First-principles data

Y2VSbO8 (I-4m2) was studied in DFT-PBEsol (remark: without LO-TO splitting), where its maximum zone-center phonon frequency (no LO-TO splitting) equals 876 1/cm.

MgCoGe (P4/nmm) (+1.5% biaxial strain in the (001) plane) was studied in PET-OMAD-S (machine-learned potential) (remark: without LO-TO splitting), where its maximum zone-center phonon frequency (no LO-TO splitting) equals 283 1/cm.